DFT results

m-hafnium oxide, complex formed by a vacancy on the O sublattice and substitutional N on the O site, on O bonded to 4 Hf at 2.20 Å on average and O bonded to 3 Hf at 2.08 Å on average, magnetization 0 μB per cell at charge +1 and 1 μB per cell at charge 0 by DD-r2SCAN + one-dimensional multiphonon theory with HSE06 coupling (remark: other routes probably dominate; such values missed their lab check badly, and real capture can be far faster) => direct multiphonon capture cross-section at 300 K (electron capture at charge +1) 3.6e-17 cm²
GaN (gallium nitride), complex formed by substitutional As on the N site and substitutional As on the N site, total magnetization (μB): 1 for q = +1, 0 for q = 0 by HISS + one-dimensional multiphonon theory with HSE06 coupling (remark: such values missed their lab check badly, and real capture can be far faster) => direct multiphonon capture cross-section at 300 K (hole capture at charge 0) 3.1e-18 cm²
rutile germanium dioxide, vacancy on the Ge sublattice, total magnetization (μB): 2 for q = -2, 1 for q = -3 by DD-r2SCAN + one-dimensional multiphonon theory with HSE06 coupling (remark: the carrier changes its orbital on the way; from an extrapolated curve; other routes probably dominate; such values missed their lab check badly, and real capture can be far faster) => direct multiphonon capture cross-section at 300 K (hole capture at charge -3) 4.4e-16 cm²
HfZrO4 (HZO) in Pc, complex formed by a vacancy on the O sublattice and substitutional Mg on the Hf site, O position, neighbour shell 2 Hf + 1 Zr averaging 2.11 Å, spin moment 0 μB at q = 0, 1 μB at q = -1 by DD-r2SCAN + one-dimensional multiphonon theory with HSE06 coupling (remark: from an extrapolated curve; near or past the s-wave limit, so it only shows fast capture; such values missed their lab check badly, and real capture can be far faster) => direct multiphonon capture cross-section at 300 K (electron capture at charge 0) 9.7e-15 cm²